Calculated properties

Crystal	Space group	Case	Functional	Remark	Result
model 2 of the SiO₂/Si(001) interface	-	O vacancy (charge 0; 3.9 Å into the amorphous SiO2 from the interface; nearest its centre are Si at 1.3 Å, Si at 1.3 Å and O at 2.2 Å) in a stack	PBEsol on HSE06 geometries	atoms' shifts narrowly missed their lab check; one small model of the interface	defect-induced initial-state Si 2p binding-energy shift averaged over 2 atoms 1.3 Å from the defect center -0.01 eV; initial-state O 1s binding energy shift due to the defect, for a single atom 2.2 Å from the defect centre 0.11 eV; initial-state O 1s binding energy shift due to the defect, for a single atom 2.3 Å from the defect centre 0.14 eV; defect-induced initial-state O 1s binding-energy shift averaged over 4 atoms 2.5 Å from the defect center 0.05 eV; initial-state O 1s binding energy shift due to the defect, for a single atom 3.5 Å from the defect centre -0.02 eV; initial-state Si 2p binding energy shift due to the defect, for a single atom 3.5 Å from the defect centre 0.09 eV
am-InGaZnO₄	-	In atom (neighbours O at 2.05, 2.12, 2.16, 2.29 and 2.44 Å; nearest metal Ga at 2.98 Å; 2.03 Å from the defect) with the most spin in its sphere at an O vacancy (charge +1; the missing O was bonded to 2 In and 2 Ga; nearest metals In at 2.0 Å, Ga at 2.1 Å, Ga at 2.3 Å, In at 2.6 Å and Zn at 2.9 Å)	HSE06 on r2SCAN geometries	a learned potential made the glass; it may ionize in a larger cell; this form is never the stable one in HSE06	spin-up minus spin-down s-electron count in the atomic PAW sphere 0.071 electrons; p-projected spin density integrated over the atomic PAW sphere 0.044 electrons; d contribution to the atomic spin moment inside the PAW sphere 0.011 electrons
near-interfacial H_i defect in an a-SiO₂/a-InGaZnO₄ stack	-	amorphous SiO₂ layer, 0.6 Å away from interface 2, bonded to 1 oxygen when the charge is +1, and to 1 indium and 1 zinc when it is -1	HSE06	one site in one model; one charge is only metastable; includes a wider rearrangement of the stack; its depth differs with its charge; this method missed its lab check	+1/-1 CTL referenced to the VBM of amorphous InGaZnO₄ 3.58 eV; conduction band minimum of amorphous InGaZnO₄ minus the (+1/-1) charge transition level -0.95 eV; +1/-1 CTL referenced to the VBM of amorphous SiO₂ 4.70 eV; conduction band minimum of amorphous SiO₂ minus the (+1/-1) charge transition level 2.77 eV
third transition state in the aqueous cleavage of the Ge-O bond of GeF3-OSiH3 (a cluster model of SiGe's oxide) by H2O2 (keeping its O-O bond)	-	3 further explicit waters, etchant at 1 mol/L, associative path; at this point: H transfer	B3LYP-D4/C-PCM	-	germanium–oxygen separation along the bond to the leaving group 1.921 Å; imaginary frequency magnitude 444 1/cm
amorphous SiCN:H dielectric whose H atomic fraction is 39% (represented by Si₃₆N₂₂C₂₈H₅₄)	-	reaction Si-C + CH3OH → Si-OCH3 + H-C of one molecule with one Si-C bond, scission of a representative 1.9 Å bond, with 1 N and 3 C around the attacked silicon and 1 H and 3 Si around the leaving carbon, whose other bonds lie 104°, 110° and 121° from it	rev-vdW-DF2 on r2SCAN+rVV10 geometries	barely checked against measurements; the glass is a bond-switching model; probably about 0.2 eV too low, to judge by coupled cluster on molecules	energy of the activated complex relative to the free gas and the bare glass 2.63 eV; reaction barrier measured from the molecule's most stable state beside the bond 3.14 eV
bare W(110) surface	-	Mo(CO)6 adsorbed on a full inhibitor layer of butylamine (bound by BuNH2 → C4H10N* + ½ H2; 6.1 per nm²), surface cell area 1.48 nm², p = 10 Pa	transition-state theory on rev-vdW-DF2//r2SCAN+rVV10	not checked against measurements; with estimated vibrations	log10(θ) at adsorption-desorption equilibrium for the intact molecule, 250 °C, reactions ignored -10.7
cubic Al	#225	[100] compression with full transverse and shear relaxation	RPBE	not checked against measurements	ideal strength in compression (first peak of true stress vs. strain) 7.86 GPa; compressive ε_eng at σ_peak 11.3 %
tetragonal Al₄Ca	#139	interstitial O atom (Oᵢ)	PBEsol + defect scattering theory	not checked against measurements	isotropic average of the dilute-limit defect resistivity per at.% 27.3 μΩ cm per at.%
diamond cubic Si	Fd-3m	S on Si's site next to a vacancy of Si, net spin 1 μB at charge +1 and 0 μB at charge 0	HISS	the spin is unsure; such values missed their lab check	spectral width of the emission at T = 0 K (e⁻ capture, initial q = +1) 0.07 eV; emission bandwidth at 0 K for hole capture by a center of charge 0 0.11 eV
amorphous In-Ga oxide (In:Ga = 1:2)	-	O atom (bonded to 1 In and 2 Ga; 3.35 Å from the defect) at an O vacancy holding two H (charge +2; as one H on metal and a hydroxyl; the missing O was bonded to 1 In and 2 Ga; nearest metals Ga at 1.8 Å, In at 2.1 Å, Ga at 2.2 Å, In at 3.3 Å and Ga at 3.6 Å)	LAK on r2SCAN geometries	such values missed their lab check; a learned potential made the glass; the structure isn't a minimum in HSE06	¹⁷O QCC (C_Q) 4.33 MHz
rearranged, initially bare monoclinic HfO₂(001) surface at an adsorbed HBr coverage of 0.9 nm⁻²	-	surface unit cell of 1.05 nm²	HSE06//r2SCAN+rVV10	-	valence band maximum of the slab's upper half relative to vacuum -8.33 eV; E_CBM − E_vac for the slab's top half -2.49 eV
aqueous oxidation of the Si-Si bond of SiH3-SiH3 (a cluster model of silicon) by H2O2	-	multistep oxidation in 1 M etchant with 3 extra explicit solvent waters	ωB97M-V/SMD//B3LYP-D4	this method missed its lab check	gas-phase electronic energy component of the Gibbs free energy of activation at 25 °C 92.6 kJ/mol; solvation contribution to the Gibbs free energy of activation (implicit solvent, 25 °C) -2.1 kJ/mol; zero-point correction to the Gibbs free energy barrier at 25 °C -2.0 kJ/mol; thermal enthalpy contribution to the Gibbs free energy of activation at 25 °C -3.0 kJ/mol; entropic contribution (−TΔS‡) to the Gibbs free energy of activation at 25 °C 52.4 kJ/mol
amorphous phase of In-Ga-Zn-O with 3:1:1 cation stoichiometry	-	O atom (neighbours Ga at 1.94 Å (which has 4 O), In at 2.07 Å (5 O), In at 2.24 Å (5 O), In at 2.39 Å (6 O); 2.27 Å from the defect) at an O vacancy holding one H (charge +1; as H on metal; the missing O was bonded to 2 In and 1 Ga; nearest metals Ga at 1.6 Å, In at 2.2 Å, In at 2.6 Å, In at 3.2 Å and In at 3.6 Å)	r2SCAN	not checked against measurements; a learned potential made the glass; without the cell's charged background, about 0.2 eV higher per unit of positive charge; with the core hole its sign may differ	O 1s XPS binding energy shift (initial-state approximation) referenced to the mean of all O sites in the defect-free film 0.97 eV; initial-state ΔBE(O 1s) vs. the same atom without the defect 0.54 eV
clean NiSi(010) (Pnma setting, b the shortest axis)	-	surface Ni atom (bonded to 5 Si, and to In of the adsorbate; 0.1 Å below the adsorbate-free surface's top heavy atom) beside intact adsorbed InMe3, coverage = 0.89/nm2	RPBE ΔSCF on r2SCAN+rVV10 geometries	its lab check passed, but had no case like this; the thin slab distorts; the surface is metastable, as it has a lower form; partly dissociated, with a bond stretched by over 18%; at best metastable, as a reacted form is lower	Ni 2p3/2 relative binding energy (substrate line set to zero) -0.55 eV
freestanding rutile-type TiO₂ (P42/mnm) nanosheet with (110) faces and a thickness of 4 cation layers	-	2×1 lateral supercell (A = 38 Å²), top and bottom surfaces each carrying 2 NH₃	r2SCAN+rVV10	not checked against measurements	surface energy γ (mean of both faces, relative to the crystal and free NH3 at 0 K) 0.04 J m⁻²
reaction Ru(EtCp)(dmpd)* → Ru(cyclo[C(CH2CH2)CHCHCHCH])(dmpd)* + H* on Ru(10-11)	-	dmpd: 2,4-dimethylpentadienyl	harmonic transition-state theory on RPBE//rev-vdW-DF2	-	log10(k_rev/s⁻¹) at 300 °C, per site at unit coverages -17.7; log10 of the reactive sticking probability at 300 °C -22.0
[Pb(C₂H₂N₃)(H₂O)₃]⁺(aq)	-	distorted seesaw, singlet, ligand bound by 1 ring N; ligand, in any protonation state: 1,2,4-triazole	ωB97M-V/SMD//B3LYP-D4 with no outer waters	-	highest occupied MO energy -9.641 eV; lowest virtual orbital energy εL (possibly a diffuse state) 0.494 eV; solvation energy from a continuum solvent model -373.6 kJ/mol; dipole moment in the center-of-mass frame 11.05 D
clean TiN(100) surface	-	H2O adsorbed on a full inhibitor layer of ethanol (bound by EtOH → C2H5O* + ½ H2; 6.7 per nm²), 1.78 nm² surface unit cell	r2SCAN+rVV10	this method missed its lab check on layers' densities and losses; the reference surface relaxed to a lower form	molecular ΔE_ads (negative for binding) -1.07 eV
gas-phase ion-pair formation e⁻ + InHMe2 → InMe2⁺ + H⁻ + e⁻	-	-	PBE0-D3(BJ)//ωB97X-D3(BJ)	not checked against measurements	0 K thermochemical threshold energy 8.11 eV
excess fluorine atom in a-TiSi	-	average over structural realizations	r2SCAN	not checked against measurements; a site's energy may be too low, if the glass itself settled; a most stable site has a host atom moved to another place, and a lower one may have been missed; a saddle's energy may be too low, if the glass itself settled; a learned potential made the glass	zero-point correction to the activation energy of diffusion -0.03 eV
IrAl	Pm-3m	P trapped at a vacancy of Ir, P next to 8 Al and 6 Ir, including the vacancy's formation, P taken from PH3 with release of H2, removed Ir referred to the pure element	r2SCAN	not checked against measurements; the real crystal is probably full of vacancies, unlike this ideal one	solution energy without ZPE correction 3.76 eV; ZPE-corrected solution energy 3.55 eV
the reaction Rh(hfac)* + H* → Rh* + Hhfac* on Rh(211)	-	Hhfac: hexafluoroacetylacetone (enol), hfac: hexafluoroacetylacetonate	optB88-vdW//rev-vdW-DF2	the same calculation in rev-vdW-DF2 missed its lab check; the saddle is only one stage's, and another may be higher; DFT didn't follow the whole path	Ea relative to separately adsorbed reactants 1.04 eV
AlN(101̄0) with 1 ML NH₂ atop surface Al and 1 ML H atop surface N (one per site)	-	band of the N-C stretch of CH3 bonded to N (mixed with the C-C stretch of CH3 bonded to C; the 2nd highest in wavenumber of 3 such; one mode per cell) at the reacting site after the step N-H* + Hf(NEtMe)4 → N-Hf(NEtMe)3* + HNEtMe, 0.9 nm² supercell	r2SCAN+rVV10	noisy force constants; the product may have lower forms	bond-parallel Cartesian force constant k∥ between the two bonded atoms 19.6 eV/Å²; proportion of the band due to the named motion 37 %
dissociation of adsorbed AlHF₂ into AlHF* and F* on Al-terminated Al₃Ti(110)	-	-	r2SCAN+rVV10//rev-vdW-DF2	the same calculation in rev-vdW-DF2 missed its lab check	activation energy from the adsorbed reactant 0.71 eV; Ea,app (from the gas-phase reactant) -1.43 eV
gas-phase reaction Si(NEt2)4 + H2S → Si(NEt2)3(SH) + HNEt2	-	-	ωB97M-V//PBE0-D3(BJ)	not checked against measurements; the barrier from the reactants' complex may be much higher	HTS − ΣH(separated reactants) at 298 K, one step 175.6 kJ/mol; GTS − ΣG(separated reactants) at 298 K and 1 bar, one step 229 kJ/mol; GTS − ΣG(separated reactants) at 500 K and 1 bar, one step 264 kJ/mol; GTS − ΣG(separated reactants) at 700 K and 1 bar, one step 298 kJ/mol
Re(0001) at a terrace loading of 5.7 Cl/nm²	-	etch step *ReCl3 + *Cl → ReCl4(g) (the Re is an adatom, and takes Cl from the terrace), surface unit cell of 1.05 nm²	transition-state theory on RPBE//r2SCAN+rVV10	not checked against measurements; the products lie above the transition state	log10 of the rate constant for crossing the barrier (in s⁻¹) at 25 °C 8.8; log10 of the rate constant for crossing the barrier (in s⁻¹) at 250 °C 10.4; log10 of the rate constant for crossing the barrier (in s⁻¹) at 600 °C 11.3
the gas-phase ion-pair formation e⁻ + WOCl → WCl⁺ + O⁻ + e⁻	-	-	ωB97M-V//ωB97X-D3(BJ)	not checked against measurements	0 K thermochemical threshold energy 13.89 eV
aqueous complexation equilibrium Ag(NH₂OH)(H₂O)₃⁺ + NH₂OH = Ag(NH₂OH)₂(H₂O)⁺ + 2 H₂O	-	ligand, in any protonation state: hydroxylamine	r2SCAN-D4/SMD//B3LYP-D4 with no outer waters	the same calculation in ωB97M-V/SMD missed its lab check; the method's mean absolute error on like measurements is 8.8 log units	log10 K_assoc at T = 25 °C 4.8
gas-phase dissociation i-C3F7OCH3 → CH3OCFCF3 + CF3	-	parent molecule: heptafluoroisopropyl methyl ether	PBE0-D3(BJ)//ωB97X-D3(BJ)	not checked against measurements	dissociation energy at 0 K 3.48 eV
gaseous ZnCl(OtBu)	-	name: (tert-butoxo)chlorozinc	binary-encounter-Bethe (BEB) theory on Hartree-Fock orbitals with an ωB97M-V threshold	not checked against measurements	total electron ionization cross section at 10 eV 0.0303 Å²; total electron ionization cross section at 12 eV 0.260 Å²; total electron ionization cross section at 15 eV 1.59 Å²; total electron ionization cross section at 20 eV 5.25 Å²; total electron ionization cross section at 30 eV 10.8 Å²; total electron ionization cross section at 50 eV 15.8 Å²
W in place of one Si atom 4.5 Å below the Si-terminated hexagonal MoSi2(10-11) surface	-	-	r2SCAN+rVV10 on rescaled rev-vdW-DF2 geometries	the same calculation in rev-vdW-DF2 missed its lab check on pure metals	formation energy of substitutional W on the Si site (referenced to the elemental solids) 2.65 eV
amorphous indium gallium zinc oxide (In:Ga:Zn = 4:2:3 in atomic ratio) with interstitial oxygen	-	at a site where it rests at charge 0 as a peroxide ion, with O bonded to Zn at 1.91 Å, Zn at 2.05 Å, and O bonded to In at 2.13 Å, In at 2.28 Å, In at 2.52 Å	r2SCAN	a learned potential made the glass; not checked against measurements, and a related check on crystals missed; a single hole may be bound too weakly; one site in one model	U_eff -1.00 eV